{"compound": "MgTe", "space_group": "F-43m, #216", "method": "r2SCAN meta-GGA", "formation energy [eV per atom]": -1.06, "measured": "MgTe (phase not stated): formation enthalpy -50 kcal/mol (298 K)"}
{"compound": "CaGeTe2", "space_group": "P4/mmm, #123", "method": "HSE06 hybrid DFT", "formation energy [eV per atom]": -0.89}
{"compound": "half-Heusler LiMgBi", "space_group": "F-43m", "method": "r2SCAN meta-GGA", "formation energy [eV per atom]": -0.54}
{"compound": "In2Ti2N", "space_group": "R-3m, #166", "method": "r2SCAN meta-GGA", "formation energy [eV per atom]": -0.93}